Crystal, Case, Method, Remark, "Base-10 logarithm of the per-site net rate in s⁻¹ at 150 °C, assuming no competing reactions", "Base-10 logarithm of the per-site net rate in s⁻¹ at 250 °C, assuming no competing reactions", "Base-10 logarithm of the per-site net rate in s⁻¹ at 350 °C, assuming no competing reactions"
bare W(110), "reaction [C5H14NSi]* + Zr(NMe2)4 → NMe2* + [C5H14NSi]Zr(NMe2)3* (Zr(NMe2)4 = tetrakis(dimethylamido)zirconium) at a full inhibitor layer of (dimethylamino)trimethylsilane (bound by SiMe3(NMe2) → SiC5H14N* + ½ H2; 2.0 per nm²), 1.48 nm² cell, gas at 10 Pa", transition-state theory on optB88-vdW//r2SCAN+rVV10, "not checked against measurements; the product can fall back, so it assumes a further step that takes 1 s; with estimated vibrations", -22.8, -20.0, -19.6